First-principles data

alpha-ThSi2-type CaSi$_2$
functional: r2SCAN meta-GGA
elastic shear modulus: 44 GPa
E: 108 GPa